Formula  Space group  System  Method  Remark  Result
wurtzite AlN  No. 186  rhenium substitutional on aluminum  DD-RSH-CAM  -  ZPL energy for electron capture by the +2 charge state 3.50 eV; lattice relaxation energy for electron capture by the +2 charge state 0.77 eV; average phonon energy ⟨ħω⟩ for electron trapping at a defect of charge +2 90 meV; S (Huang–Rhys, lower bound) for e⁻ capture at q = +2 8.5; classical ΔE_b for nonradiative electron capture at charge +2 2.44 eV; emission maximum assuming radiative electron capture by a center of charge +2 2.74 eV
hexagonal MoSi2  -  selenium substitutional on silicon  HSE06 hybrid DFT  an unsure finite-size correction; a charge may not be stable; this method missed its lab check on levels  zero-phonon transition energy for hole capture by the q = +1 defect 0.27 eV; d_FC (hole capture, initial charge state +1) 0.13 eV
h-BN  -  strontium substitutional on boron  r2SCAN+rVV10 with HSE06 band edges  this method missed its lab check on levels  ZPL energy for electron capture by the 0 charge state 3.09 eV; lattice relaxation energy for electron capture by the 0 charge state 0.62 eV; average phonon energy ⟨ħω⟩ for electron trapping at a defect of charge 0 106 meV; classical ΔE_b for nonradiative electron capture at charge 0 2.43 eV; emission FWHM at 300 K for electron capture in charge state 0 0.62 eV
m-ZrO2  -  argon at an interstitial site  r2SCAN with HSE06 band edges  the carriers may be the host's own; a lower state may be missing  ZPL energy for electron capture by the +2 charge state 3.33 eV; lattice relaxation energy for electron capture by the +2 charge state 3.03 eV
beta-Si3N4  P63/m  K on Si's site  DD-RSH-CAM  -  ZPL energy for electron capture by the -2 charge state 3.40 eV; lattice relaxation energy for electron capture by the -2 charge state 0.98 eV; average phonon energy ⟨ħω⟩ for electron trapping at a defect of charge -2 94 meV; S (Huang–Rhys, lower bound) for e⁻ capture at q = -2 10.4; classical ΔE_b for nonradiative electron capture at charge -2 1.49 eV; emission maximum assuming radiative electron capture by a center of charge -2 2.42 eV
2H-WSe2  P63/mmc  Na on W's site  DD-RSH-CAM  -  zero-phonon transition energy for hole capture by the q = -2 defect 0.92 eV; d_FC (hole capture, initial charge state -2) 0.07 eV; PL band maximum ħω_max for radiative capture of a VBM hole in charge state -2 0.85 eV; full width at half maximum of the emission band at 300 K for hole capture at charge -2 0.14 eV
B-Nb2O5  C2/c  interstitial Mo  DD-RSH-CAM  a lower state may be missing; the guest may have taken a host atom's site; an unsure finite-size correction; this method missed its lab check on levels  ZPL energy for electron capture by the +6 charge state 2.77 eV; lattice relaxation energy for electron capture by the +6 charge state 1.30 eV; emission maximum assuming radiative electron capture by a center of charge +6 1.48 eV; emission FWHM at 300 K for electron capture in charge state +6 0.79 eV
alpha-AlF3  R-3c  interstitial Cl  DD-RSH-CAM  a lower state may be missing; the guest may have taken a host atom's site; this method missed its lab check on levels  zero-phonon transition energy for hole capture by the q = -1 defect 9.05 eV; d_FC (hole capture, initial charge state -1) 4.16 eV; PL band maximum ħω_max for radiative capture of a VBM hole in charge state -1 4.89 eV; full width at half maximum of the emission band at 300 K for hole capture at charge -1 1.18 eV
C  No. 227  substitutional zirconium dopant  r2SCAN with HSE06 band edges  -  ZPL energy for electron capture by the +1 charge state 4.61 eV; lattice relaxation energy for electron capture by the +1 charge state 0.30 eV; average phonon energy ⟨ħω⟩ for electron trapping at a defect of charge +1 93 meV; S (Huang–Rhys, lower bound) for e⁻ capture at q = +1 3.2; classical ΔE_b for nonradiative electron capture at charge +1 15.53 eV; emission FWHM at 300 K for electron capture in charge state +1 0.40 eV
alpha-As2Se3  -  hafnium substitutional on arsenic, on the 4e site with 3 Se neighbours at a mean 2.42 Å  HSE06 hybrid DFT  a charge may not be stable; this method missed its lab check on levels  zero-phonon transition energy for hole capture by the q = 0 defect 1.41 eV
3C-SiC  No. 216  copper substitutional on carbon  r2SCAN with HSE06 band edges  an unsure finite-size correction; this method missed its lab check on levels  ZPL energy for electron capture by the +3 charge state 1.20 eV; lattice relaxation energy for electron capture by the +3 charge state 0.74 eV; average phonon energy ⟨ħω⟩ for electron trapping at a defect of charge +3 28 meV; classical ΔE_b for nonradiative electron capture at charge +3 0.07 eV
wurtzite CdS  P63mc  interstitial Cr  DD-RSH-CAM  a lower state may be missing; this method missed its lab check on levels  zero-phonon transition energy for hole capture by the q = +1 defect 1.91 eV; d_FC (hole capture, initial charge state +1) 0.84 eV; mean energy of the phonons coupled to hole capture by a centre of charge +1 23 meV; HR factor S, lower limit (h⁺ capture, charge state +1) 36.0; classical barrier for nonradiative hole capture in charge state +1 0.34 eV; PL band maximum ħω_max for radiative capture of a VBM hole in charge state +1 1.06 eV